tetragonal InGaAl2N4 (I-42m) | r²SCAN | total magnetic moment per atom: 0.00 μ_B/atom